{"formula": "monoclinic ZrO2", "case": "Sr-for-Zr substitution next to a Ta-for-Zr substitution, charge -1, atom: Sr with 7 O at 2.29 to 2.47 Å, part of the defect", "xc": "HSE06 ΔSCF on r²SCAN geometries", "remark": "such values missed their lab check, which had only other elements", "Sr 3d XPS chemical shift vs. Sr on the Zr site (q = -2) [eV]": 0.29}